First-principles data

| Formula | Case | Theory | Remark | Onset of the O K-edge absorption (where the cross-section reaches 0.25 Mb) [eV] | Centroid of the O K-edge absorption (over 528 to 548 eV) [eV] | Peak energy of the O K-edge absorption (1st of 4 peaks) [eV] | Peak energy of the O K-edge absorption (2nd of 4 peaks) [eV] | Peak energy of the O K-edge absorption (3rd of 4 peaks) [eV] | Peak energy of the O K-edge absorption (4th of 4 peaks) [eV] |
|---|---|---|---|---|---|---|---|---|---|
| InGaZnO$_{4}$ in the amorphous state | O atom (neighbours Ga at 1.83 Å (which has 4 O), Zn at 1.95 Å (4 O), In at 2.06 Å (5 O); 2.53 Å from the defect) at an O vacancy (charge 0; the missing O was bonded to 1 In and 2 Zn; nearest metals Zn at 1.9 Å, In at 1.9 Å, Zn at 2.3 Å, Ga at 2.8 Å and Ga at 3.0 Å), broadened by 1 eV, energy scale aligned to the experimental peak of ZnO | LAK with a full core hole on r2SCAN geometries | such values missed their lab check; a learned potential made the glass | 531.45 | 538.33 | 533.3 | 535.5 | 538.0 | 546.5 |